Computed values

1. AlTaO4 (space group Cmmm, orthorhombic): HSE06 theoretical minimum direct band gap 3.439 eV
2. AuAsO4 (space group I-4): r2SCANh theoretical minimum direct band gap 3.473 eV
3. Pb5S4Te (space group R-3m, rhombohedral), +1% biaxial strain in the (11-20) plane: GGA-PBEsol theoretical minimum direct band gap 0.337 eV
4. TiRh4Zn2Ge (space group P4/mmm, tetragonal): r²SCAN volumetric mass density 10.12 g/cm^3, average nearest-neighbour interatomic distance 2.592 Å, a 4.211 Å, c-axis length 6.134 Å, mean distance d_avg of the 8 nearest atoms from the Ge site 2.579 Å
5. Te2Se (space group P6_3mc, hexagonal), +3% uniaxial strain along [1-100], other dimensions held: HLE16 theoretical Eg 0.6 eV
6. MgZrPd2 (space group P4/mmm, tetragonal): SevenNet-l3i5 (machine-learned potential) min. optical phonon freq. at Γ (imag. as negative) 72.35 cm-1
7. BN (space group P-6m2, hexagonal): rVV10 energy difference ΔE with respect to the P63/mmc phase -0.24 meV/atom
8. Cs2ScAlTe4 (space group C2, monoclinic), +3% biaxial strain in the (001) plane: r²SCAN theoretical Eg 2.3 eV